Calculated properties

Task: estimate the DFT (r2SCAN) result for monoclinic AuAsOS (P2_1, No. 4).
Answer: elastic constant (C11) 38.6 GPa, elastic constant (C12) 12.3 GPa, elastic constant (C13) 6.6 GPa, elastic constant (C22) 24.6 GPa, elastic constant (C23) 8.3 GPa and elastic constant (C33) 35.8 GPa

Task: estimate the hybrid DFT (HSE06) result for monoclinic Ca2N2S (C2/c, No. 15).
Answer: electronic permittivity 5.33, refractive index 2.31, birefringence 0.448, reflectance below the gap 0.156 and electronic polarisability 12.2 Å³ per formula unit

Q: What does DFT (r2SCAN) give for Ti3TaN4 (Pm-3m)?
A: The rms displacement along one axis at 0 K (Ti) is 0.042 Å, the rms displacement along one axis at 0 K (Ta) is 0.028 Å and the rms displacement along one axis at 0 K (N) is 0.050 Å.

Task: estimate the DFT (r2SCAN) result for Na2MoO2F4 (P21/c).
Answer: isochoric specific heat at 298 K 0.736 J/(g K)